Computed values

The Ga–O complex (Ga_Ge–O_i) in Ge-I (experimental cell, Q = -1, pseudo-Cs symmetry (strictly C1)) was studied in RPBE, where its mean distance from O to 2 Ge neighbours (for the defect's O, 64-site cell, one k-point) equals 1.809 Å.